NbAs in I41md, free-standing 1.13 nm thick (112) film, 10 atomic layers, unlike faces with the top one Nb-terminated, with 3.2 F atoms/nm² adsorbed in an ordered layer on the top face; r²SCAN (remark: magnetic here, unlike the bulk, perhaps spuriously); F height above the topmost atom of the film 1.38 Å; shortest F(ads)–Nb interatomic distance 2.16 Å